Calculated properties

A C atom (bonded to 2 H, C and Al; C-C 1.54 Å, C-Al 2.01 Å) of intact adsorbed AlEt3 on amorphous HfO<sub>2</sub> with a surface fluorine density of 6.7 nm⁻² (adsorbed at a surface density of 0.84 × 10¹⁴ per cm²) was studied in r2SCAN ΔSCF on r2SCAN+rVV10 geometries (remark: its lab check passed, but had no case like this; one small patch, and a learned potential made the glass; the surface is metastable, as it has a lower form), where its E<sub>B</sub>(C 1s) (adsorbate-free surface E<sub>vac</sub> = 0, calibrated to one experimental line) equals 288.85 eV.